Simulation summary

[RPBE//rev-vdW-DF2] the reaction CH2CH2C(O)CHCCCH* → CH2CH2CO* + CHCCCH* on Ir(100) (remark: close to its periodic image, so may depend on the cell's size; the barrier may be too low, as DFT didn't follow the whole path): activation energy (E_a) relative to the adsorbed reactant state = 0.71 eV
[rev-vdW-DF2] the reaction N2O* → N2* + O* on Ru(0001) precovered with 5.9 Cl per nm², 1.02 nm² cell (remark: this method missed its lab check on clean surfaces' barriers; the saddle is mainly another motion than the bond's breaking): activation energy (E_a) relative to the adsorbed reactant state = 0.76 eV, E_TS − E(separately adsorbed products) = 3.67 eV, apparent activation barrier, referenced to the gas-phase reactant = 0.05 eV, transition-state destabilization relative to the clean surface, both energies referenced to the gas (positive = less stable) = 1.26 eV
[RPBE//rev-vdW-DF2] the reaction SiF2N(CH3)2* → N(CH3)2* + SiF2* on Si/Ti-terminated C54-TiSi2(131) (axes a < b < c): activation energy (E_a) relative to the adsorbed reactant state = 0.44 eV
[optB88-vdW//rev-vdW-DF2] the reaction Rh(Me-amd)(CO)2* → Rh(CH3NC(CH3)NCH2)(CO)2* + H* on Rh(111) precovered with 5.1 C2H5 per nm², 1.57 nm² cell, Me-amd: N,N'-dimethylacetamidinate (remark: the same calculation in rev-vdW-DF2 missed its lab check on clean surfaces' barriers; a ligand is bound by another atom than usual): activation energy (E_a) relative to the adsorbed reactant state = 1.21 eV
[RPBE//rev-vdW-DF2] the reaction NiCp(NO)* → Ni(Cp)* + NO* on Al-terminated Ni2Al3(10-11) (remark: it probably has a faster way to split; only an estimate, as no saddle converged; further bonds break past the saddle): activation energy (E_a) relative to the adsorbed reactant state = 0.37 eV, apparent activation barrier, referenced to the gas-phase reactant = -1.53 eV
[rev-vdW-DF2] the reaction CH3C(CH)OH* → CH3C(CH)O* + H* on Al/Ru-terminated RuAl(110) (remark: this method missed its lab check): activation energy (E_a) relative to the adsorbed reactant state = 0.56 eV
[r2SCAN+rVV10//rev-vdW-DF2] the reaction Rh(PF3)* → Rh* + PF3* on Al/Rh-terminated RhAl(110) precovered with 11.9 Al per nm², 1.01 nm² cell (remark: the same calculation in rev-vdW-DF2 missed its lab check on clean surfaces' barriers): activation energy (E_a) relative to the adsorbed reactant state = 0.93 eV, E_TS − E(separately adsorbed products) = 0.42 eV, transition-state destabilization relative to the clean surface, both energies referenced to the gas (positive = less stable) = -2.45 eV
[rev-vdW-DF2] the reaction Ni(cyclo[CCHCHCHCH])(CH2CHCH2)* → Ni(CH2CHCH2)* + cyclo[CCHCHCHCH]* on Ni/Si-terminated NiSi(010) (axes b < a < c) (remark: this method missed its lab check; an adsorbate's ring lies on the surface, and has nearly left its metal): activation energy (E_a) relative to the adsorbed reactant state = 0.36 eV
[rev-vdW-DF2] reaction MoO2(acac)2* → MoO2(CH3C(O)CHC(CH2)O)(acac)* + H* on Mo(321), acac: acetylacetonate (remark: this method missed its lab check; the barrier may be far too high, as the path may not begin at the reactant's lowest pose): activation energy (E_a) relative to the adsorbed reactant state = 0.59 eV
[optB88-vdW//rev-vdW-DF2] reaction Al(hfac)(CH3)2* → Al(hfac)(CH3)* + CH3* on Al/Cu-terminated η2-CuAl(001) (axes b < c < a), hfac: hexafluoroacetylacetonate (remark: the same calculation in rev-vdW-DF2 missed its lab check): activation energy (E_a) relative to the adsorbed reactant state = 0.60 eV, apparent activation barrier, referenced to the gas-phase reactant = -2.46 eV
[optB88-vdW//rev-vdW-DF2] reaction Al(CH₃)₂ClI* → Al(CH₃)ClI* + CH₃* on Al/Cu-terminated θ-CuAl₂(101) (remark: the same calculation in rev-vdW-DF2 missed its lab check; an earlier saddle may be higher): activation energy (E_a) relative to the adsorbed reactant state = 0.73 eV
[optB88-vdW//rev-vdW-DF2] CH₃N(CH₃)CHCH* → CH₃N(CH₂)CHCH* + H* on Co/Si-terminated CoSi₂(110) (remark: the same calculation in rev-vdW-DF2 missed its lab check): activation energy (E_a) relative to the adsorbed reactant state = 1.05 eV
[optB88-vdW//rev-vdW-DF2] SiCl₂F(a) → SiClF(a) + Cl(a) on the Si-terminated (110) face of Mo₅Si₃ (remark: the same calculation in rev-vdW-DF2 missed its lab check): activation energy (E_a) relative to the adsorbed reactant state = 0.33 eV
[optB88-vdW//rev-vdW-DF2] reaction Zr(N(CH3)2)(Cp)* → Zr(Cp)* + N(CH3)2* on Al-terminated D023-ZrAl3(110) (remark: the same calculation in rev-vdW-DF2 missed its lab check; the barrier may be too low, as DFT didn't follow the whole path): activation energy (E_a) relative to the adsorbed reactant state = 0.99 eV
[r2SCAN+rVV10//rev-vdW-DF2] reaction Ni(tmeda)Cl2* → Ni(CH3N(CH2)CH2CH2N(CH3)CH3)Cl2* + H* on Al-terminated NiAl(100), tmeda: tetramethylethylenediamine (remark: the same calculation in rev-vdW-DF2 missed its lab check; the program warned about an electronic state; may be bound too weakly, as this method favours another spin; the barrier may be far too high, as the path may not begin at the reactant's lowest pose; it probably has a faster way to split): activation energy (E_a) relative to the adsorbed reactant state = 1.52 eV, apparent activation barrier, referenced to the gas-phase reactant = -3.33 eV